{"formula": "VBaF5", "sg": "P212121", "xc": "DFT-HSE06", "high-frequency dielectric constant": 2.40, "optical index n": 1.55, "double refraction": 0.030, "reflectivity below the band gap": 0.046, "αe [Å³ per formula unit]": 7.62}
{"formula": "GaZn3B6PO12", "sg": "R3m", "xc": "DFT-r2SCAN", "high-frequency dielectric constant": 3.49, "ionic part of the relative permittivity": 4.28, "optical index n": 1.87, "double refraction": 0.017, "reflectivity below the band gap": 0.092, "αe [Å³ per formula unit]": 24.0}
{"formula": "Cd2MgS3", "sg": "Cmc21", "xc": "DFT-r2SCAN", "high-frequency dielectric constant": 4.74, "ionic part of the relative permittivity": 3.18, "optical index n": 2.18, "double refraction": 0.017, "reflectivity below the band gap": 0.137, "αe [Å³ per formula unit]": 19.4}
{"formula": "α-NbBiO4", "xc": "DFT-HSE06", "high-frequency dielectric constant": 5.18, "optical index n": 2.28, "double refraction": 0.068, "reflectivity below the band gap": 0.152, "αe [Å³ per formula unit]": 11.7}
{"formula": "AlAgLa2S5", "sg": "Cmc21", "xc": "DFT-r2SCAN", "high-frequency dielectric constant": 6.97, "ionic part of the relative permittivity": 11.7, "optical index n": 2.64, "double refraction": 0.024, "reflectivity below the band gap": 0.203, "αe [Å³ per formula unit]": 31.6}
{"formula": "zinc-blende CuCl", "sg": "F-43m", "xc": "DFT-HSE06", "high-frequency dielectric constant": 3.78, "optical index n": 1.94, "double refraction": 0.000, "reflectivity below the band gap": 0.103, "αe [Å³ per formula unit]": 4.41, "experiment": "electronic permittivity 3.57 (zincblende), refractive index 1.93 (at 589 nm, 298 K)"}
{"formula": "V2Ca4O9", "sg": "P-3c1", "xc": "DFT-HSE06", "high-frequency dielectric constant": 4.07, "optical index n": 2.02, "double refraction": 0.012, "reflectivity below the band gap": 0.114, "αe [Å³ per formula unit]": 22.6}
{"formula": "Cd2Mg2TeSe3", "sg": "C2", "xc": "DFT-HSE06", "high-frequency dielectric constant": 5.28, "optical index n": 2.30, "double refraction": 0.004, "reflectivity below the band gap": 0.155, "αe [Å³ per formula unit]": 32.3}
{"formula": "ZnMg3O4", "sg": "R-3m", "xc": "DFT-HSE06", "high-frequency dielectric constant": 3.27, "optical index n": 1.81, "double refraction": 0.013, "reflectivity below the band gap": 0.083, "αe [Å³ per formula unit]": 7.73}
{"formula": "In3CrF6", "sg": "R-3", "xc": "r2SCAN+U and HSE06", "high-frequency dielectric constant": 5.11, "ionic part of the relative permittivity": 24.8, "optical index n": 2.26, "double refraction": 0.276, "reflectivity below the band gap": 0.149, "αe [Å³ per formula unit]": 22.7}
{"formula": "Cd5TeS4", "sg": "I-4m2", "xc": "r2SCAN and r2SCAN+rVV10", "high-frequency dielectric constant": 6.03, "ionic part of the relative permittivity": 3.53, "optical index n": 2.45, "double refraction": 0.034, "reflectivity below the band gap": 0.177, "αe [Å³ per formula unit]": 40.0}
{"formula": "Mo2ZnO7", "sg": "P21", "xc": "DFT-r2SCAN", "high-frequency dielectric constant": 3.56, "ionic part of the relative permittivity": 4.66, "optical index n": 1.89, "double refraction": 0.099, "reflectivity below the band gap": 0.094, "αe [Å³ per formula unit]": 16.5}